First-principles data

- rhombohedral AsSSn2 (R-3m, #166), uniaxially strained by -1.2% along [11-20]: PET-OMat-S (machine-learned potential) V/N 24 A^3/atom